Q: What does PBEsol, harmonic give for TmScRh2Te2 (space group P-4m2) (element: Te)?
A: The PBEsol frequency of the lowest zone-center optical mode (imaginary given as negative) is 107 cm-1, the highest Γ-point phonon frequency without LO-TO splitting (PBEsol) is 233 cm-1, the lowest cell-doubling zone-boundary phonon frequency from PBEsol (imaginary frequencies given as negative) is 55 cm-1, the most negative imaginary-mode wavenumber calculated with the PBEsol functional (0 if none) is 0 cm-1, the PBEsol highest phonon frequency ω_max is 244 cm-1 and the average phonon frequency (PBEsol) is 148 cm-1.

Q: What does r²SCAN give for the beryllium cobalt oxide BeCo2O4 (space group Pnma)?
A: The formation energy is -1.80 eV/atom.

Q: What does r²SCAN give for the strontium hafnium nitride SrHf2N3 (space group P-3m1)?
A: The elastic shear modulus is 142 GPa and the modulus of elasticity in tension is 344 GPa.

Task: estimate the r²SCAN result for K2C6F (space group P-3m1).
Answer: ΔR between polarizations at 633 nm 76 points, mean interband contribution to Im ε between 800 and 2500 nm 0.2, ⟨σ_abs⟩/V over the 700–1350 nm band for a small sphere in H₂O 7.4 μm² per μm³ and ⟨σ_abs⟩/V over the 400–700 nm band for a small sphere in H₂O 41.1 μm² per μm³